First-principles data

α-cristobalite SiO2(101) with 4.9 single silanols per nm², reaction O-GeH3* + O3 → O-GeH2(OOOH)* (oxidant's insertion; following O-H* + Ge2H6 → O-GeH3* + GeH4; the grafted Ge is bonded to one O of the surface; GeH3 = germyl), 1.63 nm² cell; rev-vdW-DF2//r2SCAN+rVV10 (remark: not checked against measurements); E_ads before reaction (negative = bound): -0.29 eV; E(product) − E(separated reactants): -2.74 eV; energy of reaction from isolated reactants to product, at the best site identified: -3.00 eV